Calculated properties

ωB97M-V/SMD//B3LYP-D4 predicts that the intermediate in the aqueous cleavage of the Ga-O bond of Ga(OH)F(H2O)-OGa(OH)2(H2O) (a cluster model of Ga2O3) by H2O2 (keeping its O-O bond) (3 further explicit waters, etchant at 1 mol/L, a path on which the metal first binds the new group; at this point: with the bond whole and a new group other than water on the metal) has a Ga-O Wiberg bond order (bond to the leaving group) of 0.48, an intrinsic atomic orbital charge on the central Ga of 1.39 e and an intrinsic atomic orbital charge on the leaving O of -0.81 e.